crystal	space group	system	functional	remark	result
Hf₄GeC₂Bi	P-6m2, #187	Si(Ge) defect, 1 out of 4	HISS	-	electronic density of states near the Fermi level (within about 0.4 eV) 0.335 states/eV per atom
CrTi₅N₆	C2/m, #12	W(Ti) defect (site 3 of 3), 1 out of 15	HSE	not the ground state	electronic density of states near the Fermi level (within about 0.4 eV) 0.269 states/eV per atom; degree of spin polarisation around EF -15.56 %; total magnetic moment per cell 7.4 Bohr magnetons; max. atomic spin moment ms 2.421 Bohr magnetons
Ta2PdS6	C2/m	-	HSE12	-	electronic density of states near the Fermi level (within about 0.4 eV) 0.020 states/eV per atom
MoTiSe₄	Cm, #8	neutral Mo(Ti) defect, 36-atom supercell	vdW-DF-cx	-	electronic density of states near the Fermi level (within about 0.4 eV) 0.554 states/eV per atom
ZrPd6Bi	P4/mmm	-	GGA-PBEsol	-	electronic density of states near the Fermi level (within about 0.4 eV) 0.422 states/eV per atom
In₅Ti₂	P4/mbm, #127	Cd(In) defect (site 2 of 2), 1 out of 20	HSE	-	electronic density of states near the Fermi level (within about 0.4 eV) 0.513 states/eV per atom
V3Co	Pm-3n	Ru substituting for V, 1 in 24	GGA-PBEsol	-	electronic density of states near the Fermi level (within about 0.4 eV) 1.108 states/eV per atom
Al₁₂RhRu	Amm2, #38	-	DFT-LDA	-	electronic density of states near the Fermi level (within about 0.4 eV) 0.330 states/eV per atom
Ca5In	P4/mmm	neutral In interstitial, 24-atom cell	r²SCAN	-	electronic density of states near the Fermi level (within about 0.4 eV) 0.868 states/eV per atom
A15 Cr₃Ge	-	W(Cr) defect, 1 out of 24	r²SCAN+rVV10	-	electronic density of states near the Fermi level (within about 0.4 eV) 0.705 states/eV per atom
RhLa₂CaS₄O₂	P-1, #2	-	HSE	-	electronic density of states near the Fermi level (within about 0.4 eV) 0.206 states/eV per atom
tetragonal YSi₂	-	-	r²SCAN+SOC	-	electronic density of states near the Fermi level (within about 0.4 eV) 0.425 states/eV per atom
AuCu7Sn8	P-3m1	-	HSE	-	electronic density of states near the Fermi level (within about 0.4 eV) 0.276 states/eV per atom
Ag₃MnSe₄	I-42m, #121	Fe(Mn) defect, 1 out of 4	r²SCAN+rVV10	-	electronic density of states near the Fermi level (within about 0.4 eV) 0.576 states/eV per atom; degree of spin polarisation around EF 41.37 %; total magnetic moment per cell 9.494 Bohr magnetons; max. atomic spin moment ms 3.492 Bohr magnetons
Sc4AgGa2Al	R-3m	-	GGA-PBEsol	-	electronic density of states near the Fermi level (within about 0.4 eV) 0.733 states/eV per atom
RuCuAl6	P2/m	-	r²SCAN	-	electronic density of states near the Fermi level (within about 0.4 eV) 0.393 states/eV per atom
CuAg₅Sc₆	Immm, #71	-	vdW-DF	-	electronic density of states near the Fermi level (within about 0.4 eV) 1.000 states/eV per atom
Mg3Pt2PdGa3	P31m	neutral Pt vacancy, 27-atom cell	rVV10	-	electronic density of states near the Fermi level (within about 0.4 eV) 0.342 states/eV per atom
AlAu	P-6m2, #187	-	GGA-PBEsol	-	electronic density of states near the Fermi level (within about 0.4 eV) 0.296 states/eV per atom
GaNb₂C MAX phase	-	Au(Nb) defect, 25% Au doping	HSE	-	electronic density of states near the Fermi level (within about 0.4 eV) 0.347 states/eV per atom
WTa₂Se₄Te₂	P3m1, #156	neutral Va(Te) defect (site 2 of 2), 36-atom supercell	r²SCAN+rVV10	doubtful: the cells may differ in a second way, such as a distortion that only some of them made, so their differences needn't come from the stated change	electronic density of states near the Fermi level (within about 0.4 eV) 0.471 states/eV per atom
Sr5Au2Ga	Fmmm	Cd substituting for Ga, 1 in 4	r²SCAN+SOC	-	electronic density of states near the Fermi level (within about 0.4 eV) 0.738 states/eV per atom
Co₇Ti₄Ge₆	Im-3m, #229	neutral Va(Co) defect (4-fold site), 34-atom supercell	GGA-PBEsol	doubtful: the average over energy may be far from the value at the Fermi level itself, and can even change the other way	electronic density of states near the Fermi level (within about 0.4 eV) 0.678 states/eV per atom
A15 AuTa₃	-	La(Ta) defect, 1 out of 24	r²SCAN+SOC	-	electronic density of states near the Fermi level (within about 0.4 eV) 0.947 states/eV per atom
Ga₃La	P6₃/mmc, #194	neutral Va(Ga) defect, 24-atom supercell	vdW-DF3-opt2	-	electronic density of states near the Fermi level (within about 0.4 eV) 0.417 states/eV per atom
Sn₄TaTi	I4/mcm, #140	Bi(Ta) defect, 1 out of 4	r²SCAN+SOC	-	electronic density of states near the Fermi level (within about 0.4 eV) 0.582 states/eV per atom
Pd₃Sr₃Si	P-1, #2	-	GGA-PBEsol	-	electronic density of states near the Fermi level (within about 0.4 eV) 0.473 states/eV per atom
In₃Se₂S₂	R3m, #160	P(S) defect (site 1 of 2), 1 out of 8	r²SCAN	-	electronic density of states near the Fermi level (within about 0.4 eV) 0.191 states/eV per atom
MgLa2Zn3In4	C222	-	r²SCAN	-	electronic density of states near the Fermi level (within about 0.4 eV) 0.331 states/eV per atom
Ga₂Rh₄FeCr	P4/mmm, #123	Pd(Rh) defect, 1 out of 16	GGA-PBEsol	-	electronic density of states near the Fermi level (within about 0.4 eV) 0.876 states/eV per atom; degree of spin polarisation around EF 0.39 %; total magnetic moment per cell 29.61 Bohr magnetons; max. atomic spin moment ms 3.212 Bohr magnetons
In₈N₃As₅	I-4m2, #119	Si(As) defect (site 1 of 2), 1 out of 10	HSE	-	electronic density of states near the Fermi level (within about 0.4 eV) 0.134 states/eV per atom
Ga₂Ti₂Hf	P4/mbm, #127	Hg(Ga) defect, 12.5% Hg doping	r²SCAN+SOC	doubtful: the cells may differ in a second way, such as a distortion that only some of them made, so their differences needn't come from the stated change	electronic density of states near the Fermi level (within about 0.4 eV) 0.962 states/eV per atom